PBEsol gives CaZrP₂ (R3m) an elastic tensor component C13 of 57.87 GPa, an elastic tensor component C33 of 155.5 GPa, an elastic tensor component C44 of 52.72 GPa, a νH of 0.269, an aggregate compressional wave velocity VP of 6.175 km/s and a transverse acoustic velocity vT in polycrystalline form of 3.473 km/s. PBEsol predicts that Co₃AgCu₂ (P3m1) has an elastic tensor component C13 of 102.5 GPa, an elastic tensor component C33 of 305.6 GPa, an elastic tensor component C44 of 59.98 GPa, a maximum atom-resolved spin moment of 1.716 Bohr magnetons, a νH of 0.318 and an aggregate compressional wave velocity VP of 5.406 km/s. PBEsol gives Nb₄Mn₅Al (P4/mmm) an elastic tensor component C13 of 135.5 GPa, an elastic tensor component C33 of 391.3 GPa, an elastic tensor component C44 of 63.39 GPa, a maximum atom-resolved spin moment of 0.632 Bohr magnetons, a νH of 0.325 and an aggregate compressional wave velocity VP of 6.396 km/s. PBEsol predicts that Cs₂La₂SSe₃ (P3m1) has an elastic tensor component C13 of 22.14 GPa, an elastic tensor component C33 of 60.28 GPa, an elastic tensor component C44 of 18.98 GPa and a νH of 0.273. PBEsol gives MgAg2SnSe4 (I-42m) an elastic tensor component C13 of 46.37 GPa, an elastic tensor component C33 of 63.82 GPa, an elastic tensor component C44 of 18.60 GPa and a νH of 0.386. PBEsol gives LaYAl₂ (P4/mmm) an elastic tensor component C13 of 51.00 GPa, an elastic tensor component C33 of 84.55 GPa, an elastic tensor component C44 of 59.68 GPa, a νH of 0.258, an aggregate compressional wave velocity VP of 4.746 km/s and a transverse acoustic velocity vT in polycrystalline form of 2.709 km/s. PBEsol gives LiGeBiTe3 (P3m1) an elastic tensor component C13 of 24.29 GPa, an elastic tensor component C33 of 55.64 GPa, an elastic tensor component C44 of 23.93 GPa, a νH of 0.249, an aggregate compressional wave velocity VP of 3.211 km/s and a transverse acoustic velocity vT in polycrystalline form of 1.857 km/s. PBEsol gives CdZn₂STe₂ (I4̄m2) an elastic tensor component C13 of 44.46 GPa, an elastic tensor component C33 of 70.79 GPa, an elastic tensor component C44 of 26.22 GPa, a νH of 0.329, an aggregate compressional wave velocity VP of 3.830 km/s and a transverse acoustic velocity vT in polycrystalline form of 1.934 km/s. PBEsol predicts that LaAuAs (P3m1) has an elastic tensor component C13 of 66.62 GPa, an elastic tensor component C33 of 92.51 GPa, an elastic tensor component C44 of 52.57 GPa, a νH of 0.288, an aggregate compressional wave velocity VP of 3.901 km/s and a transverse acoustic velocity vT in polycrystalline form of 2.128 km/s. PBEsol gives ZrMn2B2 (I4/mmm) an elastic tensor component C13 of 141.4 GPa, an elastic tensor component C33 of 476.7 GPa, an elastic tensor component C44 of 169.1 GPa, a maximum atom-resolved spin moment of 1.029 Bohr magnetons and a νH of 0.318. PBEsol gives NbAu2Ag (R3m) an elastic tensor component C13 of 124.8 GPa, an elastic tensor component C33 of 250.8 GPa, an elastic tensor component C44 of 44.63 GPa and a νH of 0.443. PBEsol predicts that Ir₃Zn (P6̄m2) has an elastic tensor component C13 of 183.5 GPa, an elastic tensor component C33 of 516.9 GPa, an elastic tensor component C44 of 99.70 GPa, a νH of 0.298, an aggregate compressional wave velocity VP of 5.071 km/s and a transverse acoustic velocity vT in polycrystalline form of 2.718 km/s.